Simulation summary

r2SCAN meta-GGA predicts that a Hf–O defect pair (Hf_In–Oᵢ) in bixbyite In₂O₃ (charge -1, C1 symmetry, local vibrational mode: the 3rd highest of 5, mostly of atoms other than the defect's O) (remark: its lab check passed, but had no case like this; may lie within the host's longitudinal optical band) has a harmonic wavenumber of 664 cm-1, a harmonic wavenumber (80-site cell, one k-point) of 687 cm-1 and a harmonic wavenumber (¹⁸O in place of ¹⁶O at the defect's O) of 660 cm-1.